Within PBEsol ΔSCF on r2SCAN+rVV10 geometries, a surface C atom (bonded to 2 H and O, and to O of the adsorbate; 0.1 Å below the adsorbate-free surface's top heavy atom) beside reacted atomic O (turned into OH (with H from the slab, on C)) on SiO2(101) (α-cristobalite, 4.9 OCH3 nm⁻²) (at a coverage of 0.61/nm²) (remark: its lab check passed, but had no case like this; other products may be lower) is found to have a C 1s binding energy (referenced to the vacuum level of the adsorbate-free surface, calibrated to one measured line) of 292.47 eV.